Calculated properties

We ran PBEsol on Si: silicon with 2 Cu and 1 H added, and 1 Si removed, in charge state +1, structure 47cdc3 and found that its energy from the start is -1.48 eV.